Calculated properties

Crystal & Symmetry & System & Method & Remark & Result \\
\hline
C8H32N4O16P4 & I-4 & at 2 GPa & optB86b-vdW & doubtful & harmonic average of the effective mass of holes over crystal directions 6.938 m_0 \\
Hf4CoP & P4/mcc & -2.25% uniaxial strain along [001] & CHGNet 0.3.0 (machine-learned potential) & - & atomic volume 18.1 Å3/atom \\
HfNi₅ & No. 65 & - & PET-OMat-S (machine-learned potential) & - & atomic volume 12.2 Å3/atom \\
AlNSmTi₂ & No. 123 & - & GGA-PBEsol & - & average DOS within approximately ±0.2 eV of the Fermi level 1.863 states/eV per atom; spin polarization near E_F 58.84 %; maximum local spin moment 5.268 μ_B \\
C10H12O8 & P-1 & at 1.5 GPa & DSH & - & theoretical direct gap E_g,dir 6.957 eV \\
AgBaLuS₃ & No. 63 & (001) plane strained biaxially by +1%, remaining dimensions unchanged & HSE & - & theoretical direct gap E_g,dir 2.821 eV \\
Li₂Se₃Si & No. 9 & - & GGA-PBEsol & doubtful & harmonic average of the effective mass of holes over crystal directions 0.635 m_0 \\
Cs2UO4 & I4/mmm & +0.75% biaxial strain in the (001) plane & r²SCAN & - & static dielectric constant ε_0 12.6 \\
CuMgRuZn & No. 47 & +3.6% isotropic strain within the (001) plane & vdW-DF2 & - & average DOS within approximately ±0.2 eV of the Fermi level 0.553 states/eV per atom; ⟨v_F⟩ 3.459 10⁵ m/s; E_strain 19.68 meV/atom; average of the two in-plane principal stresses (tension taken as positive) 5.330 GPa \\
CdMg₂O₄Zn & No. 6 & - & MACE-MPA-0+D3(BJ) (machine-learned potential) & - & atomic volume 13.0 Å3/atom \\
CaCu5-type Co₅Y & - & uniaxial ε_[112̄0] = +2%, ε_⊥ = 0 & GGA-PBEsol & - & average nearest-neighbor distance 2.463 Å; shortest Co–neighbor distance in the first coordination shell 2.381 Å; distance from cobalt to the furthest atom in its first coordination sphere 2.463 Å \\
LiScInAl & Pmmm & - & PET-OMAD-S (machine-learned potential) & doubtful: it relaxed to a cell whose proportions differ from the given one's by over 8% & compression modulus 56 GPa \\
Al₆HfZn₂Zr₃ & No. 160 & - & PET-OMat-S (machine-learned potential) & - & atomic volume 17.4 Å3/atom \\
Fe4Pt4Ni & I4/mmm & - & GGA-PBEsol & - & ρ 14.92 g/cc; average nearest-neighbor distance 2.610 Å; a-axis length 8.058 Å; cell length c 3.643 Å; Fe-site bond length averaged over the 12 nearest neighbours 2.643 Å \\
CdInLi₂ & No. 216 & - & LAK & - & theoretical bandgap 0.00 eV \\
Ag2Al2S3Te & C2 & - & DFT-LDA & - & average electron effective mass 0.18 m_0 \\